Ni3Si (Pm-3m) was studied in RPBE + Boltzmann transport with electron-phonon scattering (remark: the same calculation in r2SCAN missed its lab check), where its phonon contribution to the electrical resistivity at 295 K equals 43.3 μΩ·cm and its electron mean free path at 295 K, ρλ/ρ_ph equals 6.32 nm.

Within r2SCAN + Boltzmann transport, LiAg2Al (Fm-3m) (remark: this method missed its lab check) is found to have a phonon contribution to the electrical resistivity at 295 K of 4.72 μΩ·cm, a phonon contribution to the electrical resistivity at 373 K of 6.11 μΩ·cm and a phonon contribution to the electrical resistivity at 673 K of 11.3 μΩ·cm.

epsilon1-Cu3Ge (Pmmn) (with the a axis shorter than b) was studied in RPBE + Boltzmann transport (remark: the same calculation in r2SCAN missed its lab check), where its phonon-limited electrical resistivity along a at 295 K equals 7.70 μΩ·cm, its ρ_b(295 K), phonon-limited equals 9.37 μΩ·cm, its c-axis phonon-limited resistivity at 295 K equals 11.8 μΩ·cm and its phonon-limited electrical resistivity at 295 K, averaged over directions equals 9.33 μΩ·cm.

cubic Laves phase Al2Sc was studied in RPBE + Boltzmann transport (remark: the same calculation in r2SCAN missed its lab check), where its phonon contribution to the electrical resistivity at 295 K equals 19.0 μΩ·cm, its phonon contribution to the electrical resistivity at 373 K equals 24.8 μΩ·cm and its phonon contribution to the electrical resistivity at 673 K equals 45.2 μΩ·cm.

Within r2SCAN + Boltzmann transport with electron-phonon scattering, L12 TaRh3 (remark: this method missed its lab check) is found to have a phonon contribution to the electrical resistivity at 295 K of 8.28 μΩ·cm and an electron mean free path at 295 K, ρλ/ρ_ph of 12.1 nm.

Within r2SCAN + Boltzmann transport, tetragonal WSi2 (remark: this method missed its lab check) is found to have a phonon-limited electrical resistivity along a at 295 K of 12.5 μΩ·cm, a c-axis phonon-limited resistivity at 295 K of 8.40 μΩ·cm and a phonon-limited electrical resistivity at 295 K, averaged over directions of 10.8 μΩ·cm.

Within r2SCAN + Boltzmann transport with electron-phonon scattering, B2 HfOs (remark: this method missed its lab check) is found to have a phonon contribution to the electrical resistivity at 295 K of 4.03 μΩ·cm and an electron mean free path at 295 K, ρλ/ρ_ph of 68.9 nm.

Within r2SCAN + Boltzmann transport, L12 Cu3Au (Pm-3m) (remark: this method missed its lab check) is found to have a phonon contribution to the electrical resistivity at 295 K of 3.09 μΩ·cm, a phonon contribution to the electrical resistivity at 373 K of 3.95 μΩ·cm and a phonon contribution to the electrical resistivity at 673 K of 7.17 μΩ·cm.

Li2PdGa (F-43m) was studied in r2SCAN + Boltzmann transport (remark: this method missed its lab check), where its phonon contribution to the electrical resistivity at 295 K equals 8.66 μΩ·cm, its phonon contribution to the electrical resistivity at 373 K equals 11.2 μΩ·cm and its phonon contribution to the electrical resistivity at 673 K equals 20.8 μΩ·cm.

Within r2SCAN + Boltzmann transport, antifluorite Rh2P (remark: this method missed its lab check) is found to have a phonon contribution to the electrical resistivity at 295 K of 3.87 μΩ·cm, a phonon contribution to the electrical resistivity at 373 K of 5.05 μΩ·cm and a phonon contribution to the electrical resistivity at 673 K of 9.46 μΩ·cm.

CaPd2P2 (I4/mmm) was studied in PBEsol + Boltzmann transport (remark: the same calculation in r2SCAN missed its lab check), where its phonon-limited electrical resistivity along a at 295 K equals 26.7 μΩ·cm, its c-axis phonon-limited resistivity at 295 K equals 10.4 μΩ·cm and its phonon-limited electrical resistivity at 295 K, averaged over directions equals 17.5 μΩ·cm.

CaNiN (P42/mmc) was studied in RPBE + Boltzmann transport (remark: the same calculation in r2SCAN missed its lab check), where its phonon-limited electrical resistivity along a at 295 K equals 2.96 μΩ·cm, its c-axis phonon-limited resistivity at 295 K equals 132 μΩ·cm and its phonon-limited electrical resistivity at 295 K, averaged over directions equals 4.40 μΩ·cm.